DFT results

Lu/Nb co-substituted Pca2₁ HfO2 (Lu on 6.25% of cation sites, Nb on 6.25% of cation sites), fully relaxed, one Hf28Lu2Nb2O64 SQS, uniform switching through the tetragonal P4_2/nmc structure
functional: PBEsol
remark: the same calculation in r2SCAN+rVV10 missed its lab check; real films switch at far lower fields
intrinsic coercive field from the maximum slope of the switching path, forward: 17.6 MV/cm
ideal coercive field from the steepest point of the switching energy profile, backward: 17.2 MV/cm

polar orthorhombic (Pca21) Hf0.5Zr0.5O2 with Ca on 3.12% of the cation sites, compensating vacancies on 1.56% of the O sites and uncompensated vacancies on 1.56% of the O sites, stress-free, one quasi-random Zr16Hf15CaO62 cell, uniform polarization reversal with oxygen crossing the cation planes, through Pbcm
functional: LDA
remark: the same calculation in r2SCAN+rVV10 missed its lab check; real films switch at far lower fields
intrinsic coercive field from the maximum slope of the switching path, forward: 17.5 MV/cm
ideal coercive field from the steepest point of the switching energy profile, backward: 16.3 MV/cm

Ge-alloyed polar Pca2₁ ZrO2 with Ge on 6.25% of cation sites, ε = +1% (biaxial), (111) film, Zr30Ge2O64 SQS supercell, uniform P reversal, spacer and polar layers trading places
functional: r2SCAN
remark: the same calculation in r2SCAN+rVV10 missed its lab check; real films switch at far lower fields
intrinsic coercive field from the maximum slope of the switching path, forward: 5.4 MV/cm
ideal coercive field from the steepest point of the switching energy profile, backward: 5.4 MV/cm

HfO2 (polar orthorhombic Pca2₁) doped with Ca on 3.12% of the cation sublattice and charge-balanced by vacancies on 1.56% of O sites, ε = -1% (biaxial), (001) film, Hf31CaO63 SQS supercell, uniform P reversal, spacer and polar layers trading places
functional: r²SCAN+rVV10
remark: this method missed its lab check; real films switch at far lower fields
intrinsic coercive field from the maximum slope of the switching path, forward: 15.2 MV/cm
ideal coercive field from the steepest point of the switching energy profile, backward: 14.6 MV/cm

ZrO2 (polar orthorhombic Pca2₁) doped with Al on 6.25% of the cation sublattice and charge-balanced by vacancies on 1.56% of O sites, uniform switching through the tetragonal structure, (001) film, ε_biax = -3%, one quasirandom Zr30Al2O63 cell
functional: LDA
remark: the same calculation in r2SCAN+rVV10 missed its lab check; real films switch at far lower fields
intrinsic coercive field from the maximum slope of the switching path, forward: 12.2 MV/cm
ideal coercive field from the steepest point of the switching energy profile, backward: 7.8 MV/cm

polar orthorhombic (Pca21) Hf0.5Zr0.5O2 with Nb on 6.25% of the cation sites and N on 3.12% of the anion sites, stress-free, one quasi-random Hf15Zr15Nb2O62N2 cell, uniform polarization reversal with oxygen crossing the cation planes, through Pbcm
functional: r2SCAN
remark: the same calculation in r2SCAN+rVV10 missed its lab check; real films switch at far lower fields
intrinsic coercive field from the maximum slope of the switching path, forward: 16.1 MV/cm
ideal coercive field from the steepest point of the switching energy profile, backward: 15.6 MV/cm

Al0.75Sc0.25N (wurtzite), Zn content 2.08% and Si content 2.08% of cation sites, no applied stress, one quasirandom Al34Sc12SiZnN48 supercell, single-domain homogeneous reversal by way of the h-BN-type structure
functional: r2SCAN
remark: the same calculation in r2SCAN+rVV10 missed its lab check; real films switch at far lower fields
intrinsic coercive field from the maximum slope of the switching path, forward: 19.1 MV/cm
ideal coercive field from the steepest point of the switching energy profile, backward: 18.2 MV/cm

polar orthorhombic (Pca21) Hf0.5Zr0.5O2, ε = +1% (biaxial), (111) film, Hf16Zr16O64 SQS supercell, uniform P reversal, spacer and polar layers trading places
functional: r²SCAN+rVV10
remark: this method missed its lab check; another path to the same state is lower; real films switch at far lower fields
intrinsic coercive field from the maximum slope of the switching path, forward: 15.5 MV/cm
ideal coercive field from the steepest point of the switching energy profile, backward: 15.4 MV/cm

Sc-doped, O-deficient Pca2_1 HfO2 with Sc on 6.25% of cation sites and O vacancies on 1.56% (charge-compensating) plus 3.12% (uncompensated) of the O sites, fully relaxed, one Hf30Sc2O61 SQS, uniform switching through the tetragonal P4_2/nmc structure
functional: LDA
remark: the same calculation in r2SCAN+rVV10 missed its lab check; real films switch at far lower fields
intrinsic coercive field from the maximum slope of the switching path, forward: 15.5 MV/cm
ideal coercive field from the steepest point of the switching energy profile, backward: 12.8 MV/cm

layer-doped Pca21 HfO2 (Al cation fraction 6.25%, adjacent cation planes parallel to the ab plane filled in succession, charge compensated by vacancies on 1.56% of the O sublattice), Pbcm-mediated uniform switching, O displaced through the metal planes, Hf30Al2O63 supercell, no external stress
functional: r2SCAN
remark: the same calculation in r2SCAN+rVV10 missed its lab check; real films switch at far lower fields
intrinsic coercive field from the maximum slope of the switching path, forward: 14.5 MV/cm
ideal coercive field from the steepest point of the switching energy profile, backward: 14.5 MV/cm

Y/Ta co-substituted Pca2₁ Hf0.5Zr0.5O2 (Y on 12.5% of cation sites, Ta on 12.5% of cation sites), fully relaxed, one Hf12Zr12Y4Ta4O64 SQS, uniform switching through the tetragonal P4_2/nmc structure
functional: r2SCAN
remark: the same calculation in r2SCAN+rVV10 missed its lab check; real films switch at far lower fields
intrinsic coercive field from the maximum slope of the switching path, forward: 9.2 MV/cm
ideal coercive field from the steepest point of the switching energy profile, backward: 10.8 MV/cm

polar orthorhombic (Pca21) HfO2 with W on 6.25% of the cation sites and compensating vacancies on 3.12% of the cation sites, stress-free, one quasi-random Hf29W2O64 cell, uniform polarization reversal through the tetragonal structure
functional: r2SCAN
remark: the same calculation in r2SCAN+rVV10 missed its lab check; the tetragonal structure is distorted; real films switch at far lower fields
intrinsic coercive field from the maximum slope of the switching path, forward: 11.5 MV/cm
ideal coercive field from the steepest point of the switching energy profile, backward: 12.3 MV/cm

ZrO2 (polar orthorhombic Pca2₁) doped with Ca on 3.12% of the cation sublattice and charge-balanced by vacancies on 1.56% of O sites, biaxially strained (-3%) (111) film, single Zr31CaO63 SQS, coherent polarization reversal, O-crossing path through Pbcm (cation planes traversed)
functional: LDA
remark: the same calculation in r2SCAN+rVV10 missed its lab check; real films switch at far lower fields
intrinsic coercive field from the maximum slope of the switching path, forward: 12.7 MV/cm
ideal coercive field from the steepest point of the switching energy profile, backward: 15.5 MV/cm

polar o-phase of HfO2 (Pca2_1) with Si substituting 6.25% of the cations and 3.12% of the O sites left vacant without charge compensation, fully relaxed, one Hf30Si2O62 SQS, uniform switching through the tetragonal P4_2/nmc structure
functional: LDA
remark: the same calculation in r2SCAN+rVV10 missed its lab check; the tetragonal structure is distorted; real films switch at far lower fields
intrinsic coercive field from the maximum slope of the switching path, forward: 17.7 MV/cm
ideal coercive field from the steepest point of the switching energy profile, backward: 12.4 MV/cm

Hf0.5Zr0.5O2 (polar orthorhombic Pca2₁) doped with Cd on 6.25% of the cation sublattice and charge-balanced by vacancies on 3.12% of O sites, cell relaxed to zero stress, single Hf15Zr15Cd2O62 SQS, all units switched together through Pbcm, oxygen penetrating the cation planes
functional: r2SCAN
remark: the same calculation in r2SCAN+rVV10 missed its lab check; real films switch at far lower fields
intrinsic coercive field from the maximum slope of the switching path, forward: 18.1 MV/cm
ideal coercive field from the steepest point of the switching energy profile, backward: 18.3 MV/cm

wurtzite-type Ga0.75Sc0.25N with yttrium substituted on 8.33% of the cation sites, no applied stress, one quasirandom Ga32Sc12Y4N48 supercell, single-domain homogeneous reversal by way of the h-BN-type structure
functional: r2SCAN
remark: the same calculation in r2SCAN+rVV10 missed its lab check; real films switch at far lower fields
intrinsic coercive field from the maximum slope of the switching path, forward: 22.1 MV/cm
ideal coercive field from the steepest point of the switching energy profile, backward: 21.6 MV/cm